Calculated properties

NiPtGeO6 [P-31c], at 300 K / r2SCAN+U / frequency below which heat is carried (50%) 67 cm-1 / frequency below which heat is carried (90%) 140 cm-1
alpha-O4SiZn2, temperature: 600 K / r²SCAN / frequency below which heat is carried (50%) 54 cm-1 / frequency below which heat is carried (90%) 117 cm-1
barium gallium aluminum sulfide (BaGaAlS4) [P4/nbm, No. 125], temperature: 600 K / r2SCAN+rVV10 / frequency below which heat is carried (50%) 54 cm-1 / frequency below which heat is carried (90%) 201 cm-1
F4OV2 [C2/c, No. 15], temperature: 600 K / r2SCAN+U / frequency below which heat is carried (50%) 73 cm-1 / frequency below which heat is carried (90%) 230 cm-1
MnInCr4Se8 [F-43m], at 600 K / r²SCAN / frequency below which heat is carried (50%) 43 cm-1 / frequency below which heat is carried (90%) 104 cm-1
AgBaSTe2Y [Cmcm, No. 63], temperature: 600 K / r2SCAN+rVV10 / frequency below which heat is carried (50%) 34 cm-1 / frequency below which heat is carried (90%) 94 cm-1
ν-DyBO3 [P-1], at 600 K / r²SCAN / frequency below which heat is carried (50%) 62 cm-1 / frequency below which heat is carried (90%) 244 cm-1
MgGa2SnN4 [I-42m], at 600 K / r²SCAN / frequency below which heat is carried (50%) 81 cm-1 / frequency below which heat is carried (90%) 164 cm-1
MnGeSe3 [R-3], at 600 K / r2SCAN+rVV10 / frequency below which heat is carried (50%) 46 cm-1 / frequency below which heat is carried (90%) 77 cm-1
lanthanum bromide (La2Br5) [P21/m, No. 11], temperature: 600 K / r2SCAN+rVV10 / frequency below which heat is carried (50%) 29 cm-1 / frequency below which heat is carried (90%) 81 cm-1
gugiaite (BeCa2O7Si2), temperature: 300 K / r²SCAN / frequency below which heat is carried (50%) 77 cm-1 / frequency below which heat is carried (90%) 398 cm-1
perovskite MnO3Tb, temperature: 300 K / r2SCAN+U / frequency below which heat is carried (50%) 67 cm-1 / frequency below which heat is carried (90%) 325 cm-1
sodium strontium tantalum oxide (Na3Sr2TaO6) [C2/m, No. 12], temperature: 300 K / r²SCAN / frequency below which heat is carried (50%) 48 cm-1 / frequency below which heat is carried (90%) 146 cm-1
tin iridium selenide (SnIrSe) [P21/c, No. 14], temperature: 600 K / r²SCAN / frequency below which heat is carried (50%) 52 cm-1 / frequency below which heat is carried (90%) 109 cm-1
Nd2Sn2O7 [Fd-3m], at 600 K / r²SCAN / frequency below which heat is carried (50%) 52 cm-1 / frequency below which heat is carried (90%) 191 cm-1
thallium barium uranium sulfide (TlBa3US6) [R-3c, No. 167], temperature: 600 K / r2SCAN+rVV10 / frequency below which heat is carried (50%) 28 cm-1 / frequency below which heat is carried (90%) 117 cm-1